t-Hf0.5Zr0.5O2:Tm (P42/nmc) with 6.25% Tm on the cation sublattice and 1.56% charge-compensating V_O on the O sublattice, zero external stress, random alloy modelled by one Hf15Zr15Tm2O63 SQS by r2SCAN meta-GGA (remark: the same calculation in r2SCAN+rVV10 missed its lab check) → energy relative to the polar Pca21 phase 26.3 meV per formula unit
alpha-alumina, C(O)–Ge(Al), charge +1, C1 symmetry, local vibrational mode: the only one by HSE06 at r2SCAN's lattice (remark: its lab check passed, but had no case like this; may lie within the host's longitudinal optical band) → harmonic wavenumber 921 cm-1
amorphous multicomponent oxide with In, Ga and Zn cations in a mole ratio of 5:1:3, In atom (with a share of the trapped electrons; neighbours O at 2.17, 2.20, 2.34, 2.41 and 2.56 Å; nearest metal In at 3.03 Å; 1.94 Å from the defect) at an O vacancy (charge 0; the missing O was bonded to 2 In, 1 Ga and 1 Zn; nearest metals In at 1.7 Å, In at 1.9 Å, Zn at 2.6 Å, Ga at 3.2 Å and Ga at 3.3 Å) by r2SCAN meta-GGA (remark: such values missed their lab check, which had only other elements; a learned potential made the glass) → quadrupole coupling C_Q of ¹¹⁵In -190 MHz, field-gradient asymmetry η 0.67
β-silicon nitride, Hf(Si)–O(i), charge -1, spin 1/2, about C1 symmetry, nucleus: N with 2 Si at 1.68 to 1.69 Å and 1 Hf at 2.02 Å, 2.63 Å from the atom with the most spin by PBEsol on HSE06 geometries (remark: this charge is never the stable one) → isotropic ¹⁴N hyperfine coupling a 0.81 MHz, axial ¹⁴N hyperfine coupling b (A∥ = a + 2b) 0.86 MHz, quadrupole coupling eQVzz/h of ¹⁴N 1.61 MHz, net spin on the atom (in its Voronoi cell) 0.012 electrons
monoclinic hafnium oxide, Si(Hf)–Cu(i), charge +2, spin 1/2, about C1 symmetry, nucleus: Cu with 5 O at 1.91 to 2.24 Å, 1 Si at 2.52 Å and 1 Hf at 2.74 Å, part of the defect and with the most spin by r2SCAN on HSE06 geometries → net spin on the atom (in its Voronoi cell) 0.600 electrons
amorphous SiO2 with 4.1 OH groups/nm², C atom (in C2H8NOSi; bonded to 3 H and N; one of 2 alike) of the adsorbed product of the step O-SiH(NMe2)2* + H2O → O-SiH(NMe2)(OH)* + HNMe2 (earlier: SiH(NMe2)3 binds at O-H and loses NMe2 as HNMe2), at a coverage of 0.69/nm² by r2SCAN ΔSCF on r2SCAN+rVV10 geometries (remark: not checked against measurements; one small patch, and a learned potential made the glass; the surface is metastable, as it has a lower form; the product may have lower forms) → core-level C 1s binding-energy shift (relative to C bonded to 3 H and N in gaseous SiH(NMe2)3) 0.19 eV
adsorbed GeH4 on fluorinated bixbyite-phase In2O3(111) with a bridging F density of 3.4 nm⁻², adsorbed without dissociation, 0.56/nm² by ωB97M-V//r2SCAN+rVV10 (remark: not checked against measurements; at best metastable, as a reacted form is lower in r2SCAN+rVV10) → adsorption energy (negative if bound) -0.50 eV
C (carbon) [Fd-3m], B(C)–S(C), charge 0, spin 1/2, about Cs symmetry, nucleus: S with 3 C at 1.70 to 1.76 Å and 1 B at 1.72 Å, part of the defect and with the most spin by r2SCAN on HSE06 geometries (remark: the isotropic part lacks core polarization) → isotropic ³³S hyperfine coupling a 76.5 MHz, axial ³³S hyperfine coupling b (A∥ = a + 2b) 27.9 MHz